First-principles data

We ran r2SCAN+SOC on CsVCl6 in C2/m, monoclinic (remark: doubtful) and found that its mh* (harmonic average over directions) is 3.217 m_0.
When Cs3RbPd2H8 in P-4, tetragonal is calculated with DFT-HSE06 (remark: doubtful), the mh* (harmonic average over directions) is 8.566 m_0.
We ran WC on KRbCdSiS4 in I222, orthorhombic (remark: doubtful) and found that its mh* (harmonic average over directions) is 1.774 m_0.
We ran DFT-PBEsol on CaInO2Cl in C2/m, monoclinic (remark: doubtful) and found that its mh* (harmonic average over directions) is 3.697 m_0.
When a nanosheet of Y2O2BrI in P4mm, tetragonal (number of layers: 1) is calculated with rVV10, the mh* (harmonic average over directions) is 0.502 m_0.
When AlSiO3 in P-31m, trigonal is calculated with DFT-r2SCAN, the mh* (harmonic average over directions) is 0.860 m_0, the shear modulus (VRH average) is 97.96 GPa, the Hill Young's modulus EH is 246.4 GPa, the elastic stiffness constant C11 is 390.8 GPa, the elastic stiffness constant C12 is 99.85 GPa and the elastic stiffness constant C13 is 78.06 GPa.
When KIrS2 in R-3m, rhombohedral is calculated with r2SCAN+D3(BJ), the mh* (harmonic average over directions) is 0.872 m_0.
We ran rVV10 on a nanosheet of ReTe2 in P-1, triclinic (number of layers: 2) and found that its mh* (harmonic average over directions) is 1.239 m_0.
We ran DFT (LDA) on Cs2TeCl4Br2 in I4/mmm, tetragonal and found that its mh* (harmonic average over directions) is 1.720 m_0.
When CdPb3SSeTe2 in Fmmm, orthorhombic is calculated with DFT-r2SCAN, the mh* (harmonic average over directions) is 0.121 m_0.
We ran DFT-r2SCAN on Nb2O3 in R-3, rhombohedral (remark: doubtful: the gap is so narrow that the bands may be inverted) and found that its mh* (harmonic average over directions) is 1.158 m_0.
We ran DFT-PBEsol on InAl2As2Sb in I-4m2, tetragonal and found that its mh* (harmonic average over directions) is 0.130 m_0, its shear modulus (VRH average) is 31.26 GPa, its Hill Young's modulus EH is 79.84 GPa, its elastic stiffness constant C11 is 108.1 GPa and its elastic stiffness constant C12 is 25.84 GPa.
We ran DFT-PBEsol on RbGeF2Cl in P2_1/m, monoclinic (remark: doubtful) and found that its mh* (harmonic average over directions) is 0.835 m_0.
We ran r2SCAN+D3(BJ) on a sheet of InGaSSe in Cm (2 layers) and found that its mh* (harmonic average over directions) is 1.687 m_0.
When Li2CdSiTe4 in I-42m, tetragonal is calculated with DFT-PBEsol (remark: doubtful), the mh* (harmonic average over directions) is 0.372 m_0.
When InGaS2 in Cm, monoclinic is calculated with r2SCAN+D3(BJ) (remark: doubtful: it relaxed to a cell whose proportions differ from the given one's by over 8%), the mh* (harmonic average over directions) is 0.453 m_0.